DFT results

At the r²SCAN+U+rVV10 level, orthorhombic Fr3FeBr5 in Ibam shows a nearest-neighbour Fe–Br distance of 2.45 Å and a nearest-neighbour Fr–Br distance of 3.61 Å. According to r²SCAN, Ca3Ga2Sn4 in C2/m has a nearest-neighbour Ga–Sn distance of 2.73 Å, a nearest-neighbour Ca–Ga distance of 3.15 Å and a nearest-neighbour Ca–Sn distance of 3.23 Å. According to r²SCAN, tetragonal Ca2MnPt4Si3 in P-4m2 has a nearest-neighbour Pt–Si distance of 2.35 Å, a nearest-neighbour Mn–Pt distance of 2.51 Å and a nearest-neighbour Ca–Pt distance of 3.19 Å. At the r²SCAN+rVV10 level, monoclinic C13H14N4OS in P21 shows a nearest-neighbour C–H distance of 1.08 Å, a nearest-neighbour C–O distance of 1.24 Å, a nearest-neighbour C–N distance of 1.33 Å, a NN C–C separation of 1.37 Å and a nearest-neighbour C–S distance of 1.71 Å. According to r²SCAN, hexagonal YCuO3 in P63cm has a nearest-neighbour Cu–O distance of 1.80 Å and a nearest-neighbour Y–O distance of 2.27 Å. At the r²SCAN+U+rVV10 level, trigonal Rb3CaMn2Br9 in P-3m1 shows a nearest-neighbour Mn–Br distance of 2.65 Å, a nearest-neighbour Ca–Br distance of 2.81 Å and a nearest-neighbour Rb–Br distance of 3.79 Å. At the r²SCAN level, Hf5MnSb2 in I4/mcm shows a NN Hf–Hf separation of 2.76 Å, a nearest-neighbour Hf–Mn distance of 2.76 Å, a NN Mn–Mn separation of 2.76 Å and a nearest-neighbour Hf–Sb distance of 2.88 Å. According to r²SCAN, Ho4Si2O7S3 in I41/amd has a nearest-neighbour Si–O distance of 1.62 Å, a nearest-neighbour Ho–O distance of 2.26 Å and a nearest-neighbour Ho–S distance of 2.75 Å. At the r²SCAN level, monoclinic Ag2Rh2TiS6 in C2/m shows a nearest-neighbour Rh–S distance of 2.36 Å, a nearest-neighbour Ti–S distance of 2.44 Å and a nearest-neighbour Ag–S distance of 2.61 Å. According to r²SCAN+rVV10, Na3La2ScTe6 in C2/m has a nearest-neighbour Sc–Te distance of 2.98 Å, a nearest-neighbour Na–Te distance of 3.17 Å and a nearest-neighbour La–Te distance of 3.20 Å. At the r²SCAN level, Sr2Pt7ZnP3 in I-4m2 shows a nearest-neighbour Pt–P distance of 2.35 Å, a NN Pt–Pt separation of 2.79 Å, a nearest-neighbour Pt–Zn distance of 2.79 Å and a nearest-neighbour Sr–P distance of 3.09 Å. At the r²SCAN level, orthorhombic K2Li14Zr3O14 in Immm shows a nearest-neighbour Li–O distance of 1.88 Å, a nearest-neighbour Zr–O distance of 2.04 Å and a nearest-neighbour K–O distance of 2.97 Å. According to r²SCAN+rVV10, rhombohedral Ra2CuO2Cl in R-3m has a nearest-neighbour Cu–O distance of 1.78 Å, a nearest-neighbour Ra–O distance of 2.64 Å and a nearest-neighbour Ra–Cl distance of 3.40 Å. According to r²SCAN, ZrCo2Ga5 in I4/mmm has a nearest-neighbour Co–Ga distance of 2.37 Å and a nearest-neighbour Zr–Ga distance of 2.79 Å. According to r²SCAN+rVV10, hexagonal K5CuAs2 in P63/mmc has a nearest-neighbour Cu–As distance of 2.30 Å, a nearest-neighbour K–Cu distance of 3.28 Å and a nearest-neighbour K–As distance of 3.29 Å. According to r²SCAN+rVV10, Rb3Ce3InS8 in R-3m has a nearest-neighbour In–S distance of 2.70 Å, a nearest-neighbour Ce–S distance of 2.81 Å and a nearest-neighbour Rb–S distance of 3.32 Å. At the r²SCAN level, monoclinic Nd3Si2O8Cl in C2/c shows a nearest-neighbour Si–O distance of 1.61 Å, a nearest-neighbour Nd–O distance of 2.43 Å and a nearest-neighbour Nd–Cl distance of 2.86 Å. At the r²SCAN level, Sr2Pd5Cu2Sb in P4/mbm shows a nearest-neighbour Pd–Cu distance of 2.56 Å, a nearest-neighbour Sr–Cu distance of 2.80 Å and a nearest-neighbour Pd–Sb distance of 2.87 Å. At the r²SCAN level, hexagonal LaPdPtIn in P63mc shows a nearest-neighbour Pt–In distance of 2.77 Å, a nearest-neighbour Pd–In distance of 2.79 Å and a nearest-neighbour La–Pd distance of 3.09 Å. According to r²SCAN+rVV10, triclinic ZnGaCl4 in P-1 has a nearest-neighbour Ga–Cl distance of 2.13 Å and a NN Zn–Zn separation of 2.33 Å. At the r²SCAN level, tetragonal TiFe6Ge in P4/mmm shows a NN Fe–Fe separation of 2.52 Å, a nearest-neighbour Fe–Ge distance of 2.52 Å and a nearest-neighbour Ti–Fe distance of 2.53 Å. At the r²SCAN level, orthorhombic Sr5Pb4 in Pnma shows a NN Pb–Pb separation of 3.02 Å and a nearest-neighbour Sr–Pb distance of 3.35 Å. According to r²SCAN, cubic NiPtCuGa in F-43m has a nearest-neighbour Ni–Cu distance of 2.55 Å, a nearest-neighbour Pt–Cu distance of 2.55 Å and a nearest-neighbour Pt–Ga distance of 2.55 Å. According to r²SCAN, ZrTi2Cu in P4/mmm has a nearest-neighbour Ti–Cu distance of 2.68 Å and a nearest-neighbour Zr–Ti distance of 3.02 Å. At the r²SCAN level, Er3Fe2Ge3 in Cmcm shows a nearest-neighbour Fe–Ge distance of 2.41 Å and a nearest-neighbour Er–Ge distance of 2.88 Å. At the r²SCAN+rVV10 level, tetragonal Rb2CaCuBr6 in P4/mmm shows a nearest-neighbour Cu–Br distance of 2.39 Å, a nearest-neighbour Ca–Br distance of 2.74 Å and a nearest-neighbour Rb–Br distance of 3.64 Å. At the r²SCAN level, BaPd3In2 in P6/mmm shows a nearest-neighbour Pd–In distance of 2.74 Å and a nearest-neighbour Ba–In distance of 3.46 Å. According to r²SCAN, LaYScZn in P4mm has a nearest-neighbour Sc–Zn distance of 2.91 Å, a nearest-neighbour Y–Zn distance of 3.12 Å and a nearest-neighbour La–Sc distance of 3.51 Å. According to r²SCAN, tetragonal ZrAl3 has a NN Al–Al separation of 2.83 Å and a nearest-neighbour Zr–Al distance of 2.83 Å. At the r²SCAN+rVV10 level, triclinic C14H14N4O6 in P-1 shows a nearest-neighbour C–H distance of 1.08 Å, a nearest-neighbour O–N distance of 1.23 Å, a nearest-neighbour C–N distance of 1.33 Å and a nearest-neighbour C–O distance of 1.43 Å. According to r²SCAN, monoclinic Na3YSc2Se6 in C2/m has a nearest-neighbour Sc–Se distance of 2.74 Å, a nearest-neighbour Y–Se distance of 2.84 Å and a nearest-neighbour Na–Se distance of 2.93 Å. At the r²SCAN+rVV10 level, rhombohedral Ra2AsI in R-3m shows a nearest-neighbour Ra–As distance of 3.35 Å and a nearest-neighbour Ra–I distance of 3.80 Å.